Within DFT-r2SCAN, In5N2As3 in R3m (+1.6% uniaxial strain along [0001]) is found to have a density of states N(E) averaged over approximately E$_F$ ± 0.2 eV of 0.133 states/eV per atom.